Calculated properties

r²SCAN gives Ta5Nb2 in I4/mmm a reflectance dip wavelength of 560 nm and a reflectance at the dip of 41 %.

r²SCAN predicts that Sc5PdGa2 in I4/mcm has a principal component of the electric field gradient at the palladium site of -3.34 ×10²¹ V/m², a Pd-site field-gradient asymmetry parameter of 0.00, an absolute value of the nuclear quadrupole coupling constant of palladium of 53.3 MHz, a highest nuclear quadrupole resonance frequency of palladium of 16.0 MHz, a principal component of the electric field gradient at the gallium site of -3.64 ×10²¹ V/m² and a Ga-site field-gradient asymmetry parameter of 0.97.

r²SCAN predicts that AmHg2Cd in Fm-3m has a theoretical band gap with SOC of 0.00 eV.

r²SCAN gives copper titanate (CuTiO3) in P-1 an effective mass of electrons of 3.50 m_e.

r²SCAN+U predicts that LiTaMo2O6 in R3 has a magnitude of the Mo spin magnetic moment with spin-orbit coupling of 1.73 μ_B.

r²SCAN predicts that PdAu6Zn5 in Cmmm has a shear modulus μ of 20.6 GPa, a tensile modulus of 58.7 GPa, a Poisson's ratio of 0.42, a D_calc of 14.1 g/cm³, a bulk modulus B of 130 GPa and a universal elastic anisotropy index of 5.6.

r²SCAN gives Cr5Mn in C2/m an atomic volume of 13.3 Å3/atom.

r²SCAN predicts that Y2HfAg in P4/mmm has an atomic volume of 25.2 Å3/atom.